DFT results

- BiCl3 (Cmcm): r2SCAN+D4, averaged at 300 K ⟨m_h*⟩ 1.98 m₀
- Mn3SeS2 (Imm2): r2SCAN+rVV10, averaged at 300 K ⟨m_h*⟩ 1.55 m₀
- Sr3Sc2O5Te (P4/mmm): r2SCAN+rVV10, averaged at 300 K ⟨m_h*⟩ 0.68 m₀
- KY2InTe4 (R-3m): r2SCAN+rVV10, averaged at 300 K ⟨m_h*⟩ 0.43 m₀
- Ar2Hg (P-3m1): r2SCAN+D4, averaged at 300 K ⟨m_h*⟩ 0.69 m₀
- SbSCl (Pnma): a calculation of effective masses (r2SCAN on HSE06+D3's structure, without spin-orbit coupling) ⟨m_h*⟩ 0.71 m₀, electron effective mass for density of states calculations 1.22 m₀, lightest-direction m_e* (r2SCAN) 0.30 m₀, electron effective mass in the heaviest direction 1.72 m₀, energy of the next band above the CBM at the same k-point, relative to the CBM 0.39 eV, m*_DOS,h 1.14 m₀
- Rb2NaScCl6 (Fm-3m): r2SCAN+rVV10, averaged at 300 K ⟨m_h*⟩ 2.13 m₀
- LiYPdSn (F-43m): r2SCAN+rVV10, averaged at 300 K ⟨m_h*⟩ 0.26 m₀
- LiYS2 (R-3m): r2SCAN, averaged at 300 K ⟨m_h*⟩ 0.97 m₀
- Li3PS4 (I-43m): r2SCAN+rVV10, averaged at 300 K ⟨m_h*⟩ 1.06 m₀
- BiCd2O2(AsO4) (Cmc21): r2SCAN, averaged at 300 K ⟨m_h*⟩ 4.14 m₀
- SrGeO3 (Pm-3m): a calculation of effective masses (r2SCAN on HSE06's structure, without spin-orbit coupling) ⟨m_h*⟩ 1.71 m₀, electron effective mass for density of states calculations 0.19 m₀, electron effective mass in the lightest direction 0.19 m₀, electron effective mass in the heaviest direction 0.19 m₀, energy of the next band above the CBM at the same k-point, relative to the CBM 5.00 eV, m*_DOS,h 4.73 m₀
- GaAlGeO5 (Cc): r2SCAN, averaged at 300 K ⟨m_h*⟩ 2.33 m₀
- PbSnI4 (C2/m): a calculation of effective masses (r2SCAN on HSE06+D3's structure, without spin-orbit coupling) ⟨m_h*⟩ 0.86 m₀, electron effective mass for density of states calculations 0.50 m₀, electron effective mass in the lightest direction 0.27 m₀, electron effective mass in the heaviest direction 2.15 m₀, energy of the next band above the CBM at the same k-point, relative to the CBM 0.42 eV, m*_DOS,h 1.03 m₀
- Tl2FeGaSe4 (P-4m2): r2SCAN+rVV10, averaged at 300 K ⟨m_h*⟩ 0.85 m₀
- MnPtBr6 (R-3): r2SCAN+U+rVV10, averaged at 300 K ⟨m_h*⟩ 2.63 m₀
- InGaS3 (R3m): r2SCAN+rVV10, averaged at 300 K ⟨m_h*⟩ 1.68 m₀
- Cr2S2ICl (Pmm2): r2SCAN+rVV10, averaged at 300 K ⟨m_h*⟩ 1.20 m₀
- ZnAl2Se4 (I-4): a calculation of effective masses (r2SCAN on HSE06's structure, without spin-orbit coupling) ⟨m_h*⟩ 1.23 m₀, electron effective mass for density of states calculations 0.22 m₀, electron effective mass in the lightest direction 0.20 m₀, electron effective mass in the heaviest direction 0.31 m₀, energy of the next band above the CBM at the same k-point, relative to the CBM 0.46 eV, m*_DOS,h 6.14 m₀
- CaZrNI3 (P21/c): r2SCAN+rVV10, averaged at 300 K ⟨m_h*⟩ 1.72 m₀
- Sr3PbSe4 (Pm-3m): r2SCAN+rVV10, averaged at 300 K ⟨m_h*⟩ 0.20 m₀
- Ba2ZnTeO6 (Fm-3m): r2SCAN+rVV10, averaged at 300 K ⟨m_h*⟩ 2.17 m₀
- Na4BiGaO6 (C2): a calculation of effective masses (r2SCAN on HSE06's structure, without spin-orbit coupling) ⟨m_h*⟩ 10.67 m₀, electron effective mass for density of states calculations 0.41 m₀, electron effective mass in the lightest direction 0.38 m₀, electron effective mass in the heaviest direction 0.52 m₀, energy of the next band above the CBM at the same k-point, relative to the CBM 4.03 eV, m*_DOS,h 25.04 m₀
- YZrTaO6 (Cc): r2SCAN, averaged at 300 K ⟨m_h*⟩ 1.79 m₀